First-principles data

Crystal & Space group & Theory & Result \\
\hline
cubic BaTiF$_6$ (barium hexafluorotitanate) & Fm$\bar{3}$m, No. 225 & HSEsol & lowest optical phonon at the zone centre (negative if imaginary) 15.43 cm⁻¹ \\
tetragonal LaIr$_2$B$_2$C & I4/mmm, No. 139 & WC & calculated band gap 0.00 eV \\